Calculated properties

formula, symmetry, system, functional, formation energy [eV per atom], observed
TcClF₃, P1̄, -, r2SCAN+rVV10, -1.98, -
TlBiO₄, P2₁/c, -, r2SCAN, -0.83, -
Co₃Ni₄B₃, P6₃mc, -, PBEsol, -0.27, -
NiIn3O6, P-3, -, r2SCAN+U, -1.63, -
Ti₂NbO₅, Pmn2₁, -, r2SCAN+U, -3.05, -
Ta₃CoB₄, Pmmm, treated as non-magnetic, r2SCAN, -0.67, -
P₄S₁₀ (tetraphosphorus decasulfide), Cc, -, r2SCAN+rVV10, -0.18, P4S10 (P-1): formation enthalpy -309 kJ/mol (298 K)
CsKCoH3, P-1, -, r2SCAN, -0.19, -